{"compound": "the gas-phase ion-pair formation e⁻ + XeF2 → XeF⁺ + F⁻ + e⁻", "method": "PBE0-D3(BJ)//ωB97X-D3(BJ)", "remark": "not checked against measurements", "reaction threshold energy from thermochemistry at 0 K [eV]": 9.62}
{"compound": "formation of the SiOCl⁺/OH⁻ ion pair in electron collisions with free SiOCl(OH) molecules", "method": "r²SCAN-D4//ωB97X-D3(BJ)", "remark": "not checked against measurements", "reaction threshold energy from thermochemistry at 0 K [eV]": 12.84}
{"compound": "I-loss channel forming SiFCl2⁻ in DEA to gaseous SiFCl2I", "method": "PBE0-D3(BJ)//ωB97X-D3(BJ)", "remark": "not checked against measurements", "reaction threshold energy from thermochemistry at 0 K [eV]": 0.48}
{"compound": "gas-phase dissociative ionization e⁻ + MoCl3(PMe3)2 → MoCl3(PMe3)⁺ + PMe3 + 2 e⁻", "method": "ωB97M-V//ωB97X-D3(BJ)", "remark": "not checked against measurements", "reaction threshold energy from thermochemistry at 0 K [eV]": 8.15}